SevenNet-l3i5 (machine-learned potential) run on (110) zinc-blende indium phosphide surface, 16.8 Å thin film finished: γ_surf = 0.57 J m-2; vs experiment: surface energy = 0.86 J/m² (single crystal, (110) face, indentation bend fracture)
AM05 run on Ge₄SiSn₃ in P4̄3m finished: electronic density of states near the Fermi level (within about 0.4 eV) = 0.068 states/eV per atom, mixing energy relative to SiGe and SnGe in the F4̄3m structure = 29.36 meV atom⁻¹
DFT (PBE) run on HfO₈TiZr₂ in P1 finished: cell volume per atom = 11.6 Å^3/atom
PET-OMat-S (machine-learned potential) run on AsSe₄Tl₃ in I4̄3m finished: cell volume per atom = 32.4 Å^3/atom
rSCAN run on Al₃Ru₂, (001) slab, ~14 Å thick, outermost Al replaced by Ge finished: calculated E_gap = 0.00 eV
DFT (PBE) run on N₄SiSnZn₂ in Pc finished: cell volume per atom = 12.2 Å^3/atom
HSE06@PBE run on SnO₂ (tin dioxide) in P3₂21, neutral O vacancy defect, calculated in a cell of 27 atoms finished: calculated width of the largest electronic gap close to EF = 3.233 eV, calculated energy gap between occupied and unoccupied states = 3.233 eV; vs experiment: undoped SnO2 (rutile, P42/mnm): band gap = 3.5 eV
DFT (PBEsol) run on HfTiSi4 in Pm finished: electronic density of states near the Fermi level (within about 0.4 eV) = 0.270 states/eV per atom
DFT (PBE) run on MoSi₆W₂ in C222, neutral W vacancy defect, calculated in a cell of 36 atoms finished: mean radial displacement of the defect's first coordination shell (positive outward) = -0.081 angstrom, largest host-atom relaxation distance = 0.129 angstrom
PBE+D3(BJ) run on MoS₃Se₃W₂ in Cm, nanosheet, thickness of 2 layers (remark: doubtful) finished: conduction band minimum below the vacuum level = 3.65 eV
DFT-LDA run on In4S3Te3 in Cm, sheet, 2 layers (remark: doubtful) finished: ionization potential (IP) = 5.52 eV
DFT (PBE) run on CaCd₄Sb₄Sr in C2/m finished: cell volume per atom = 30.5 Å^3/atom
DFT (PBEsol) run on Al₅As₃GaP₃ in Cm finished: mean nearest-neighbour (NN) distance of aluminum for a coordination number of 4 = 2.412 angstrom, mean nearest-neighbour (NN) distance of gallium for a coordination number of 4 = 2.406 angstrom
LAK run on GeSb₂Se₄ in R3m finished: calculated direct band gap = 0.379 eV
DFT (PBEsol) run on AlAs₆Ga₃In₂ in Pm finished: unit-cell edge length a = 7.136 angstrom, b-axis lattice constant = 4.112 angstrom, lattice constant c = 10.05 angstrom
rev-vdW-DF2 run on (112̄0) Ge₂SiSn surface in R3m, H-capped slab of thickness 8.3 Å finished: conduction band minimum below the vacuum level = 3.85 eV
PET-OMAD-S (machine-learned potential) run on AgCu in R3̄m finished: incompressibility = 132 GPa
DFT (PBE) run on (112̄0) PbSSnTe surface in R3m, 8.8 Å thin film finished: avg. NN distance rNN = 2.768 angstrom, slab thickness between the outermost nuclei = 6.892 angstrom, minimum atomic pair distance r_min = 2.632 angstrom
DFT (PBE) run on rutile WO2 in P42/mnm, (100) surface, 7.5 Å film finished: work function Φ = 6.02 eV; vs experiment: WO2 (P21/c): work function = 4.95 eV
DFT (PBEsol) run on Ga₃O₆Sc in R3 finished: formation energy = -2.45 eV atom⁻¹
DFT-LDA run on (010) AlAs₂In₄P₃ surface in Cm, 8.3 Å thin film finished: calculated direct band gap = 1.173 eV
DFT-LDA run on BrCs₂I in I4/mmm, neutral I on the Br site, referenced to the elemental phases, 32 atoms per supercell, biaxial ε∥ = -0.8% in (001) (remark: doubtful: it includes the strain energy of another functional's geometry) finished: ΔEf = 0.29 eV
r2SCAN meta-GGA run on Mo₃S₈W in P6̄m2, neutral W on the Mo site (site 1 of 2), calculated in a cell of 48 atoms finished: calculated width of the largest electronic gap close to EF = 0.950 eV, calculated energy gap between occupied and unoccupied states = 0.950 eV
MACE-MPA-0+D3(BJ) (machine-learned potential) run on AgBiS2 in R-3m, (11-20) surface, 4.0 Å film finished: γ_surf = 0.52 J m-2
DFT (PBEsol) run on GdYGe2 in Amm2 finished: cell volume per atom = 22.3 Å^3/atom
rSCAN run on Al₄SSeTe₂, nanosheet (remark: doubtful) finished: ionization potential (IP) = 5.25 eV
PET-OMAD-S+D3(BJ) (machine-learned potential) run on Cu₃S₂Se₂Ta in Cmm2 finished: mixing energy relative to Cu₃TaS₄ and Cu₃TaSe₄ in the P4̄3m structure = -4.640 meV atom⁻¹
DFT (PBE) run on NbW2Mo3 in Amm2 finished: cell volume per atom = 16.2 Å^3/atom
DFT (PBEsol) run on Al₅CuW₂ in P4/mmm, neutral interstitial H atom, calculated in a cell of 32 atoms finished: electronic density of states near the Fermi level (within about 0.4 eV) = 0.197 states/eV per atom
DFT (PBE) run on (110) N₂ScY surface in P4/mmm, 11.8 Å thin film finished: avg. NN distance rNN = 2.282 angstrom, slab thickness between the outermost nuclei = 9.543 angstrom, minimum atomic pair distance r_min = 2.164 angstrom
DFT (PBE) run on wurtzite CdS in P63mc, (11-20) surface, 4.2 Å film finished: ionization potential (IP) = 6.15 eV; vs experiment: CdS (P63mc): ionisation energy = 7.21 eV
r2SCAN meta-GGA run on AsGa₂In₂P₃ in Cmm2, S-on-As substitution, 1 in every 4 substituted finished: unit-cell edge length a = 8.040 angstrom, b-axis lattice constant = 8.152 angstrom, lattice constant c = 5.759 angstrom, doped-site bond distance d_avg, averaged over the 4 nearest neighbours = 2.549 angstrom, relative change in volume per atom = 0.264 %